Q: What does r²SCAN give for Mg5Ag2Ga [Pbam]?
A: The permittivity at 633 nm (ε1) is -27 and the permittivity at 633 nm (ε2) is 21.

Task: estimate the r²SCAN result for Ca1 In3 Sn1 [Cmcm, no. 63].
Answer: energy of formation -0.30 eV per atom